| crystal | space group | case | method | calculated smallest valence-to-conduction band gap at the same k-point [eV] |
|---|---|---|---|---|
| PbSnS2 | P-1 | - | DFT-HSE06 | 1.508 |
| CH8N4O4S | #2 | pressurized to 2 GPa | DD-r²SCANH | 9.349 |